orthorhombic YWB4 (Cmmm) was studied in PBE, where its total magnetic moment per atom equals 0.00 μB per atom.

MgZrF6 (Fm-3m) was studied in r2SCAN, where its total magnetic moment per atom equals 0.00 μB per atom.

rhombohedral Ga2(BO3)F3 (R32) was studied in r2SCAN, where its total magnetic moment per atom equals 0.00 μB per atom.

Within r2SCAN, tetragonal LaAuBiSb (P4/nmm) is found to have a total magnetic moment per atom of 0.00 μB per atom.